Calculated properties

## Au (110)/P₂O₅ (100)
r²SCAN+rVV10 with HSE06 band edges results
remark: this method failed a lab check: a barrier's change between two metals on one substrate
barrier height ΦBn: 1.55 eV
barrier height ΦBp: 6.06 eV

## Mg₄Ta₂O₉ (0001) with a NbGe₂ (0001) overlayer
r²SCAN+rVV10 results
remark: this method failed a lab check: work of separation
work of separation: 1.06 J m⁻²

## P (010)/cubic LaAlO₃ (110) heterostructure
r²SCAN+rVV10 with HSE06 band edges results
VBO (film − the substrate): 2.66 eV
CBO (film − the substrate): -1.82 eV

## MgO₂H₂ (0001) with an AlN (0001)A overlayer
r²SCAN+rVV10 results
work of separation: 3.49 J m⁻²
shortest distance across the interface: 1.02 Å
interfacial dipole energy: 2.24 eV

## orthorhombic CuGePSe in Pca2₁
DFT-r2SCAN results
ΔEf: -0.22 eV per atom

## ScPtSb (110)/Si (110) heterostructure, fit 2
r²SCAN+rVV10 with HSE06 band edges results
VBO (film − the substrate): 0.450 eV
CBO (film − the substrate): 0.111 eV

## CuAl (001) with an AuSn (0001) overlayer
r²SCAN+rVV10 results
work of separation: 2.08 J m⁻²
shortest distance across the interface: 2.51 Å
junction contact potential: -0.378 eV

## RuSb₂ (010)/ScAl₃C₃ (101̄2) heterostructure, fit 2
r²SCAN+rVV10 with HSE06 band edges results
VBO (film − the substrate): 0.260 eV
CBO (film − the substrate): 0.0521 eV

## CaGeN₂ (100) with a Co₂Si (100) overlayer
r²SCAN+rVV10 results
remark: this method failed a lab check: work of separation
work of separation: 3.57 J m⁻²

## Cu (100)/BaHfN₂ (001), fit 2
r²SCAN+rVV10 with HSE06 band edges results
remark: this method failed a lab check: a barrier's change between two metals on one substrate
barrier height ΦBn: 1.78 eV
barrier height ΦBp: 0.357 eV

## rhombohedral Mg₅Ta₃N₈ in R3̄m
DFT-r2SCAN results
bulk modulus: 212 GPa

## Cu₂GeTe₃ (010)/KH (100)
r²SCAN+rVV10 with HSE06 band edges results
remark: this method failed a lab check: a barrier's change between two metals on one substrate
barrier height ΦBn: 3.00 eV
barrier height ΦBp: 1.51 eV

## SrCN₂ (011̄2) with an Au (100) overlayer, fit 2
r²SCAN+rVV10 results
shortest distance across the interface: 2.35 Å
interfacial dipole energy: 1.42 eV

## Sr₃SiO (100) with a Ti₅Te₄ (100) overlayer
r²SCAN+rVV10 results
remark: this method failed a lab check: work of separation
work of separation: 0.565 J m⁻²

## LaSF (001)/MoSe₂ (0001) heterostructure
r²SCAN+rVV10 with HSE06 band edges results
VBO (film − the substrate): -1.59 eV
CBO (film − the substrate): -0.639 eV

## I-42m Ag2BaGeS4(100) on I-42d CuGaSe2(101)
r²SCAN+rVV10 results
work of separation: 0.574 J m⁻²
shortest distance across the interface: 2.23 Å
interfacial dipole energy: -0.164 eV